Simulation summary

1. single Fe atom adsorbed at the B step edge (triangular microfacet) of Pt(111): RPBE (remark: the same calculation in r2SCAN+rVV10 missed its lab check on barriers) terrace hopping barrier, upper terrace 0.223 eV, E_a for hopping along the step foot 0.312 eV, barrier for adatom descent by rolling over the step edge, from the upper-edge site 0.495 eV, Ehrlich–Schwoebel barrier for hopping (step-descent saddle energy minus terrace saddle energy) 0.345 eV, interlayer diffusion barrier by the exchange (push-out) mechanism, from the upper step edge 0.397 eV, ΔE_ES for the exchange mechanism, E_TS(descent) − E_TS(terrace) 0.247 eV
2. isolated Al adatom at an Cu-alloyed B-type step edge on Al(111) (Cu in alternate edge sites): r²SCAN+rVV10 (remark: this method missed its lab check on barriers; the added element's arrangement is assumed) terrace hopping barrier, upper terrace 0.157 eV, E_a for hopping along the step foot 0.460 eV, barrier for adatom descent by rolling over the step edge, from the upper-edge site 0.256 eV, Ehrlich–Schwoebel barrier for hopping (step-descent saddle energy minus terrace saddle energy) 0.170 eV, interlayer diffusion barrier by the exchange (push-out) mechanism, from the upper step edge 0.256 eV, ΔE_ES for the exchange mechanism, E_TS(descent) − E_TS(terrace) 0.170 eV
3. a single Hf adatom at a close-packed step of Rh(100): r²SCAN+rVV10 (remark: this method missed its lab check on barriers; the program warned about an electronic state; the slab's magnetism may be an artefact) terrace hopping barrier, upper terrace 1.022 eV, E_a for hopping along the step foot 0.658 eV, barrier for adatom descent by rolling over the step edge, from the upper-edge site 1.764 eV, Ehrlich–Schwoebel barrier for hopping (step-descent saddle energy minus terrace saddle energy) 1.011 eV, interlayer diffusion barrier by the exchange (push-out) mechanism, from the upper step edge 0.924 eV, ΔE_ES for the exchange mechanism, E_TS(descent) − E_TS(terrace) 0.171 eV